Task: estimate the PET-OMat-S (machine-learned potential) result for ordered Ba3Sn0.5Ge1.5Pb (C2, #5).
Answer: average volume per atom 38.3 Å³/atom

Task: estimate the r²SCAN+rVV10 result for Ba2LaRuO6 (R-3) (+0.75% biaxial strain in the (0001) plane) (remark: not the ground state).
Answer: magnetization M 0.30 μB/atom

Q: What does PET-OMAD-S (machine-learned potential) give for In1 Ir1 Rh1 Ti1 (I-4m2, #119) (-1% biaxial strain in the (001) plane)?
A: The lowest Γ-point phonon frequency excluding acoustic modes (imaginary reported as negative) is 139.2 cm⁻¹.

Task: estimate the PET-MAD-S 1.6+D3(BJ) (machine-learned potential) result for ScIn2AlN4 (R3m) (-1% biaxial strain in the (0001) plane).
Answer: average volume per atom 10.9 Å³/atom

Task: estimate the DFT (LDA) result for La2 Ni1 Pd1 Sb2 (P-6m2, #187).
Answer: density of states within about 0.2 eV of the Fermi energy 0.517 states/eV per atom

Task: estimate the hybrid DFT (HSE06) result for C1 Cu3 (R-3c, #167) (on the lattice of Ni3C).
Answer: calculated band gap 0.00 eV

Task: estimate the DFT (PBEsol) result for Y4AgZn (P4/mmm).
Answer: ρλ perpendicular to the c-axis 12.49 10⁻¹⁶ Ω m², product of resistivity and electron mean free path along the c direction 51.75 10⁻¹⁶ Ω m², ν_H 0.276, polycrystalline longitudinal sound velocity 4.040 km s⁻¹, isotropic aggregate V_S 2.248 km s⁻¹ and elastic-constant Debye temperature T_D 253.1 K

Q: What does DFT (r2SCAN) give for Ag1 Cu1 In2 Se4 (I-4, #82) (+3% shear strain between [001] and [100]) (remark: without LO-TO splitting)?
A: The top zone-centre optical mode is 211 cm⁻¹.